## rhombohedral In$_2$Al$_5$P$_3$As$_4$ [R3m], tellurium incorporated on the phosphorus sublattice (next to 4 Al), substituted fraction x = 1/9
DFT-PBEsol results
remark: doubtful: it relaxed to a cell whose proportions differ from the given one's by over 8%
substitutional energy: 1.2 eV

## rhombohedral KYIn$_2$Cl$_6$ [R3], strontium incorporated on the yttrium sublattice, substituted fraction x = 1/4
SevenNet-l3i5 (machine-learned potential) results
substitutional energy: 0.5 eV

## tetragonal CaNi$_2$Cu$_4$ [I4/mmm], aluminum incorporated on the nickel sublattice, substituted fraction x = 1/8
SevenNet-0 (machine-learned potential) results
substitutional energy: -1.1 eV

## Sc5Ga2Sn [Fmmm], Zn substituting for Sn, 1 in 4
DFT-r2SCAN results
substitutional energy: 1.6 eV

## geikielite (MgTiO3) [R-3], Au substituting for Mg, 1 in 8
DFT-r2SCAN results
substitutional energy: 7.9 eV

## V2Pt2S3Se5 [Cm], Te substituting for S (site 2 of 3), 1 in 6
PET-OMat-S+D3(BJ) (machine-learned potential) results
substitutional energy: 0.8 eV

## UPS [P4/nmm], As substituting for S, 1 in 8
DFT (LDA) results
substitutional energy: 1.8 eV

## rhombohedral InSbSnS [R3m], mercury incorporated on the indium sublattice, substituted fraction x = 1/8
r²SCAN+SOC results
remark: doubtful: it includes the strain energy of another functional's geometry
substitutional energy: 0.9 eV

## titanite-type CaGe$_2$O$_5$ [C2/c], chromium incorporated on the germanium sublattice (6-fold site), substituted fraction x = 1/8
DFT-PBEsol results
substitutional energy: -0.3 eV

## rhombohedral Ca$_2$Rh$_3$Pt [R$\bar{3}$m], cobalt incorporated on the rhodium sublattice, substituted fraction x = 1/12
DFT-r2SCAN results
substitutional energy: 0.5 eV

## orthorhombic GeSi$_2$ [Fmmm], gallium incorporated on the germanium sublattice (next to 2 Ge and 2 Si), substituted fraction x = 1/12
DFT-HSE06 results
substitutional energy: 0.6 eV

## D022 VAl$_3$, rhodium incorporated on the aluminum sublattice (site 2 of 2), substituted fraction x = 1/27
SevenNet-0 (machine-learned potential) results
substitutional energy: -1.8 eV

## tetragonal V$_3$Te$_2$ [I4/mmm], selenium incorporated on the tellurium sublattice, substituted fraction x = 1/10
DFT-r2SCAN results
remark: doubtful: it includes the strain energy of another functional's geometry
substitutional energy: -0.8 eV

## monoclinic Mg$_2$RuCoSb$_2$ [C2/c], aluminum incorporated on the cobalt sublattice, substituted fraction x = 1/4
DFT-HSE06 results
remark: doubtful: it includes the strain energy of another functional's geometry
substitutional energy: -1.2 eV

## trigonal HfTa$_5$C$_6$ [P$\bar{3}$m1], scandium incorporated on the hafnium sublattice, substituted fraction x = 1/4
DFT-HSE06 results
substitutional energy: 0.1 eV

## hexagonal NbSe$_2$ [P6$_3$/mmc], bismuth incorporated on the niobium sublattice (site 2 of 2), substituted fraction x = 1/12
SevenNet-l3i5 (machine-learned potential) results
remark: doubtful: it includes the strain energy of another functional's geometry
substitutional energy: 3.1 eV

## hexagonal Sc$_{10}$Ge$_3$Te$_3$ [P$\bar{6}$2m], zirconium incorporated on the scandium sublattice (next to 3 Ge, 10 Sc and 2 Te), substituted fraction x = 1/20
DFT-HSE06 results
substitutional energy: 0.2 eV

## hexagonal Sr$_3$BSbO$_3$ [P6$_3$/mmc], tin incorporated on the antimony sublattice, substituted fraction x = 1/6
BEEF-vdW results
remark: doubtful: it includes the strain energy of another functional's geometry
substitutional energy: 2.0 eV

## tetragonal RhPt$_3$Zn$_4$ [P4/mmm], magnesium incorporated on the zinc sublattice, substituted fraction x = 1/16
r²SCAN+SOC results
remark: doubtful: it includes the strain energy of another functional's geometry
substitutional energy: -0.5 eV

## orthorhombic Mg$_2$InSbN$_4$ [Pmn2$_1$], arsenic incorporated on the antimony sublattice, substituted fraction x = 1/4
DFT-r2SCAN results
substitutional energy: -0.5 eV

## monoclinic Sc$_4$AsSbBi$_2$ [P2/m], tin incorporated on the antimony sublattice, substituted fraction x = 1/4
SevenNet-0 (machine-learned potential) results
substitutional energy: 0.8 eV

## trigonal Ta$_2$NbV$_2$N$_5$ [P3m1], titanium incorporated on the vanadium sublattice (site 1 of 2), substituted fraction x = 1/8
r²SCAN+SOC results
substitutional energy: -0.8 eV

## tetragonal TaZn$_3$ [P4/mmm], aluminum incorporated on the zinc sublattice (next to 4 Ta and 8 Zn), substituted fraction x = 1/24
DFT-PBEsol results
substitutional energy: 0.1 eV

## C [R-3m], Si substituting for C (site 1 of 2), 1 in 64
rMS-RPBEl results
remark: doubtful: it includes the strain energy of another functional's geometry
substitutional energy: 4.0 eV

## monoclinic ZrSnS$_2$Se$_2$ [Cc], antimony incorporated on the tin sublattice, substituted fraction x = 1/4
DFT-PBEsol results
substitutional energy: 0.4 eV

## orthorhombic NaHgPO$_4$ [Cmcm], sulfur incorporated on the oxygen sublattice (site 2 of 2), substituted fraction x = 1/16
r²SCAN+D3(BJ) results
substitutional energy: 3.0 eV

## orthorhombic CaScNi$_2$Al$_4$ [Amm2], cadmium incorporated on the calcium sublattice, substituted fraction x = 1/4
DFT-r2SCAN results
substitutional energy: 0.8 eV

## tetragonal Pd$_2$Au$_2$Al [I4/mmm], tin incorporated on the aluminum sublattice, substituted fraction x = 1/5
SOGGA results
substitutional energy: 1.2 eV

## cubic Ti$_2$Ni [Fd$\bar{3}$m], magnesium incorporated on the titanium sublattice (14-fold site), substituted fraction x = 1/16
optPBE-vdW results
substitutional energy: 0.1 eV

## orthorhombic MnSe [Amm2], arsenic incorporated on the selenium sublattice (5-fold site), substituted fraction x = 1/12
DFT (LDA) results
remark: doubtful: it includes the strain energy of another functional's geometry
substitutional energy: 1.2 eV

## Ca2Pt7GaP3 [F222], Sb substituting for P (4-fold site), 1 in 12
DFT-PBEsol results
remark: doubtful: it relaxed to a cell whose proportions differ from the given one's by over 8%
substitutional energy: 1.8 eV

## A15 V$_3$Au, molybdenum incorporated on the gold sublattice, substituted fraction x = 1/8
DFT-r2SCAN results
substitutional energy: -0.3 eV